Calculations on a surface O atom (bonded to Ti, and to Ga of the adsorbate; accepting an H bond from O; 0.1 Å below the adsorbate-free surface's top heavy atom) beside the adsorbed product of the step O-H* + GaMe3 → O-GaMe2* + CH4 on OH-terminated anatase TiO2(001) (4.7 terminal OH nm⁻²) (surface coverage 0.78 nm⁻²) with r²SCAN on r²SCAN+rVV10 geometries (remark: the real surface's full reconstruction is left out; the product may have lower forms) yield a Bader effective charge of oxygen in the ground state of -1.14 e and a Bader charge on O in the core-hole state, including the charge of the hole of -0.72 e. With HSE06 ΔSCF on r²SCAN geometries, we obtain for S replacing O paired with N replacing O in β-Ga2O3 (C2/m) (charge +1, on the O site with 3 Ga at 1.84 to 1.94 Å, atom: S with 1 N at 1.73 Å and 3 Ga at 2.26 to 2.31 Å, part of the defect) (remark: such values missed their lab check, which had only other elements) a S 2p core-level shift with respect to S_O in the 0 charge state of 2.94 eV. Calculations on substitutional In on an Hf site near the amorphous HfO2/amorphous InGa3Zn2O8 interface (0.6 Å inside a-HfO2 from interface #2, 6 oxygen neighbours, Fermi level at the amorphous InGa3Zn2O8 VBM, relative to bulk tetragonal In and hcp Hf) with HISS (remark: one site in one model; includes a wider rearrangement of the stack; not converged with the cell's size; a hybrid's energy for a metal is a doubtful reference; not checked against measurements) yield an E_f (q = +1) of 5.03 eV. With r²SCAN+rVV10, we obtain for the band of the Si-O stretch of O bonded to Mo and Si (mixed with the bend of OH bonded to Si; one mode per cell) at the reacting site before the step O-Mo(NMe2)3* → O-MoH(NMe2)2* + MeN=CH2 (earlier: Mo(NMe2)4 binds at O-H and loses NMe2 as HNMe2) on α-cristobalite SiO2(101) surface with 4.9 single silanol groups per nm² (computational cell 1.6 nm² in area) a mean bond distance of the stretching bonds of 1.597 angstrom, a longitudinal interatomic force constant (Cartesian IFC) of the bond of 27.3 eV/Å² and a weight of the assigned motion in the band of 39 %.